Computed values

When the reaction MoF6(g) + 3 H2O(g) → Mo(s) + 3/2 O2(g) + 6 HF(g) is calculated with r2SCAN+rVV10//rev-vdW-DF2 (remark: this method missed its lab check, putting depositions too far uphill), the ZPE-uncorrected reaction energy (electronic energies only) is 8.99 eV, the reaction free energy at 200 °C with each gas at 1 bar is 6.48 eV, the reaction free energy at 300 °C with each gas at 1 bar is 6.00 eV and the reaction free energy at 400 °C with each gas at 1 bar is 5.52 eV.